Q: What does r²SCAN+rVV10 give for Y2C2I in C2/m?
A: The mean absorption of a small sphere in water from 700 to 1350 nm is 9.2 μm² per μm³ and the mean absorption of a small sphere in water from 400 to 700 nm is 23.8 μm² per μm³.

Q: What does DFT-r2SCAN give for ZnNiLu₂ in Fm-3m, no. 225?
A: The mean absorption of a small sphere in water from 700 to 1350 nm is 8.5 μm² per μm³ and the mean absorption of a small sphere in water from 400 to 700 nm is 21.2 μm² per μm³.

Q: What does DFT-r2SCAN give for AlY₂ in Pnma, no. 62?
A: The mean absorption of a small sphere in water from 700 to 1350 nm is 5.6 μm² per μm³ and the mean absorption of a small sphere in water from 400 to 700 nm is 17.8 μm² per μm³.

Task: estimate the DFT-r2SCAN result for Ga₆Rh₄Sr in P-6m2, no. 187.
Answer: mean absorption of a small sphere in water from 700 to 1350 nm 3.9 μm² per μm³ and mean absorption of a small sphere in water from 400 to 700 nm 19.2 μm² per μm³

Task: estimate the r²SCAN+rVV10 result for CoYC in P4₂/mmc, no. 131.
Answer: mean absorption of a small sphere in water from 700 to 1350 nm 5.1 μm² per μm³ and mean absorption of a small sphere in water from 400 to 700 nm 16.5 μm² per μm³

Task: estimate the DFT-r2SCAN result for VZrP in Pnma, no. 62.
Answer: mean absorption of a small sphere in water from 700 to 1350 nm 4.9 μm² per μm³ and mean absorption of a small sphere in water from 400 to 700 nm 13.3 μm² per μm³

Task: estimate the DFT-r2SCAN result for SnAl₆Ga₄ in I4/mmm, no. 139.
Answer: mean absorption of a small sphere in water from 700 to 1350 nm 0.7 μm² per μm³ and mean absorption of a small sphere in water from 400 to 700 nm 2.3 μm² per μm³

Q: What does DFT-r2SCAN give for IrRh₄Sc in C2/m, no. 12?
A: The mean absorption of a small sphere in water from 700 to 1350 nm is 2.3 μm² per μm³ and the mean absorption of a small sphere in water from 400 to 700 nm is 10.1 μm² per μm³.

Task: estimate the DFT-r2SCAN result for InPd₅Se in P4/mmm, no. 123.
Answer: mean absorption of a small sphere in water from 700 to 1350 nm 3.6 μm² per μm³ and mean absorption of a small sphere in water from 400 to 700 nm 17.9 μm² per μm³

Q: What does DFT-r2SCAN give for PtNaSb in F-43m, no. 216?
A: The mean absorption of a small sphere in water from 700 to 1350 nm is 3.1 μm² per μm³ and the mean absorption of a small sphere in water from 400 to 700 nm is 46.0 μm² per μm³.

Task: estimate the r²SCAN+rVV10 result for SnIn₄CdLu₂ in I4/mmm, no. 139.
Answer: mean absorption of a small sphere in water from 700 to 1350 nm 3.2 μm² per μm³ and mean absorption of a small sphere in water from 400 to 700 nm 12.6 μm² per μm³

Task: estimate the DFT-r2SCAN result for NiHg2In2 in Pn-3m.
Answer: mean absorption of a small sphere in water from 700 to 1350 nm 4.2 μm² per μm³ and mean absorption of a small sphere in water from 400 to 700 nm 16.4 μm² per μm³

Q: What does DFT-r2SCAN give for platinum cobaltate delafossite?
A: The mean absorption of a small sphere in water from 700 to 1350 nm is 7.1 μm² per μm³ and the mean absorption of a small sphere in water from 400 to 700 nm is 16.6 μm² per μm³.

Q: What does DFT-r2SCAN give for ZnNiY in P-62m, no. 189?
A: The mean absorption of a small sphere in water from 700 to 1350 nm is 5.5 μm² per μm³ and the mean absorption of a small sphere in water from 400 to 700 nm is 17.1 μm² per μm³.

Task: estimate the DFT-r2SCAN result for BaPtGe in P213.
Answer: mean absorption of a small sphere in water from 700 to 1350 nm 6.2 μm² per μm³ and mean absorption of a small sphere in water from 400 to 700 nm 16.8 μm² per μm³

Q: What does DFT-r2SCAN give for B2 ZrRu in Pm-3m?
A: The mean absorption of a small sphere in water from 700 to 1350 nm is 4.6 μm² per μm³ and the mean absorption of a small sphere in water from 400 to 700 nm is 10.2 μm² per μm³.